At the G0W0 from r²SCAN level, monoclinic Ga$_{2}$O$_{3}$ (space group Cc) shows a minimum direct band gap E$_{g}$ (G0W0 on r2SCAN) of 4.90 eV and a G₀W₀/r²SCAN gap difference E$_{g}$(direct) − E$_{g}$(fundamental) of 0.00 eV. Measurements on Ga2O3 (β, C2/m) find a smallest direct gap of 4.9 eV (ARPES).

At the G0W0 from r²SCAN level, cubic Bi$_{12}$GeO$_{20}$ (space group I23) shows a minimum direct band gap E$_{g}$ (G0W0 on r2SCAN) of 4.17 eV and a G₀W₀/r²SCAN gap difference E$_{g}$(direct) − E$_{g}$(fundamental) of 0.35 eV.

At the G0W0 from r²SCAN level, Na2GeTe4 (space group P21/c) (start: r²SCAN) shows a minimum direct band gap E$_{g}$ (G0W0 on r2SCAN) of 1.72 eV and a G₀W₀/r²SCAN gap difference E$_{g}$(direct) − E$_{g}$(fundamental) of 0.09 eV.

According to G0W0 from r²SCAN, monoclinic Cs$_{2}$Sr$_{3}$I$_{8}$ (space group C2/m) has a minimum direct band gap E$_{g}$ (G0W0 on r2SCAN) of 6.60 eV and a G₀W₀/r²SCAN gap difference E$_{g}$(direct) − E$_{g}$(fundamental) of 0.05 eV.

According to G0W0 from r²SCAN, TbRhO3 (space group Pnma) (remark: 4f levels left out) has a minimum direct band gap E$_{g}$ (G0W0 on r2SCAN) of 2.07 eV and a G₀W₀/r²SCAN gap difference E$_{g}$(direct) − E$_{g}$(fundamental) of 0.00 eV.

At the G0W0 from r²SCAN level, alpha-Al2O3 (space group R-3c) shows a minimum direct band gap E$_{g}$ (G0W0 on r2SCAN) of 9.64 eV and a G₀W₀/r²SCAN gap difference E$_{g}$(direct) − E$_{g}$(fundamental) of 0.00 eV. As measured, it has a band gap of 8.8 eV (α, 300 K).

At the G0W0 from r²SCAN level, CdAs2O6 (space group P-31m) shows a minimum direct band gap E$_{g}$ (G0W0 on r2SCAN) of 5.30 eV and a G₀W₀/r²SCAN gap difference E$_{g}$(direct) − E$_{g}$(fundamental) of 0.44 eV.

According to G0W0 from r²SCAN, C-type Pm$_{2}$O$_{3}$ (remark: 4f levels left out) has a minimum direct band gap E$_{g}$ (G0W0 on r2SCAN) of 5.65 eV and a G₀W₀/r²SCAN gap difference E$_{g}$(direct) − E$_{g}$(fundamental) of 0.04 eV.

At the G0W0 from r²SCAN level, orthorhombic Cs$_{2}$SO$_{4}$ (space group Pnma) shows a minimum direct band gap E$_{g}$ (G0W0 on r2SCAN) of 8.67 eV and a G₀W₀/r²SCAN gap difference E$_{g}$(direct) − E$_{g}$(fundamental) of 0.03 eV.

At the G0W0 from r²SCAN level, Mg4CdO5 (space group C2/m) shows a minimum direct band gap E$_{g}$ (G0W0 on r2SCAN) of 5.92 eV and a G₀W₀/r²SCAN gap difference E$_{g}$(direct) − E$_{g}$(fundamental) of 0.51 eV.

According to G0W0 from r²SCAN, antifluorite Mg$_{2}$Si (start: r²SCAN) has a minimum direct band gap E$_{g}$ (G0W0 on r2SCAN) of 2.71 eV and a G₀W₀/r²SCAN gap difference E$_{g}$(direct) − E$_{g}$(fundamental) of 1.88 eV. In experiments on it, the smallest direct gap is 2.17 eV.

According to G0W0 from r²SCAN, tetragonal In$_{2}$SnTe (space group I$\bar{4}$2d) has a minimum direct band gap E$_{g}$ (G0W0 on r2SCAN) of 0.23 eV and a G₀W₀/r²SCAN gap difference E$_{g}$(direct) − E$_{g}$(fundamental) of 0.00 eV.